Computed values

tetragonal YbPd2Pt (P4/mmm) was studied in LDA (VWN) (remark: doubtful: it includes the strain energy of another functional's geometry), where its energy of mixing from YbPt3 and YbPd3 in the Pm-3m structure equals -7.098 meV/atom.